Calculated properties

Crystal  Space group  Case  Method  Result
Ni2CuAl4  R3m  neutral Al vacancy (site 1 of 4), 28-atom cell  PBEsol  DOS near E_F (about ±0.4 eV) 0.515 states/eV per atom
Al3 Ga2 Ru1 Sc3  P31m, trigonal  substitutional Cd impurity at the Ga site, 1 in every 6 substituted  PBEsol  DOS near E_F (about ±0.4 eV) 0.607 states/eV per atom
purple plague (AuAl2)  Fm-3m  Bi substituting for Al, 1 in 32  PBEsol  DOS near E_F (about ±0.4 eV) 0.318 states/eV per atom
KEuSiS4  P21/m  -  SCAN+rVV10  DOS near E_F (about ±0.4 eV) 0.639 states/eV per atom; spin polarization near the Fermi level 79.05 %; largest atomic spin magnetic moment 6.331 μB
Al3 Au2 In1  P-4m2, tetragonal  substitutional Mg impurity at the In site, 1 in every 4 substituted  HSE06  DOS near E_F (about ±0.4 eV) 0.269 states/eV per atom
Ir1 Nb2 Rh1  P4/mmm, tetragonal  -  HSE06  DOS near E_F (about ±0.4 eV) 0.671 states/eV per atom
Fe1 Pd14 Ta1  P4/mmm, tetragonal  substitutional In impurity at the Pd site (site 4 of 5), 1 in every 28 substituted  HSE03  DOS near E_F (about ±0.4 eV) 0.519 states/eV per atom; spin polarization near the Fermi level -15.42 %; total spin magnetic moment of the cell 8.891 μB; largest atomic spin magnetic moment 3.816 μB
Ge1 Mg1 Rh4 Zn2  P4/mmm, tetragonal  -  r2SCAN+rVV10  DOS near E_F (about ±0.4 eV) 0.307 states/eV per atom
Cu1 La4 Zn1  P4/mmm, tetragonal  neutral Cu-on-Zn antisite defect, 24-atom host supercell  PBEsol  DOS near E_F (about ±0.4 eV) 1.185 states/eV per atom
Al2 Cu1 Ir1  Fm-3m, cubic  -  r²SCAN  DOS near E_F (about ±0.4 eV) 0.360 states/eV per atom
Mn1 Sb3 Zr5  P63/mcm, hexagonal  -  r2SCAN+rVV10  DOS near E_F (about ±0.4 eV) 0.670 states/eV per atom; spin polarization near the Fermi level -8.12 %; largest atomic spin magnetic moment 3.502 μB
Al2 La1 Pd4 Zn1  R-3m, rhombohedral  substitutional Ga impurity at the Zn site, 1 in every 4 substituted  OFR2  DOS near E_F (about ±0.4 eV) 0.453 states/eV per atom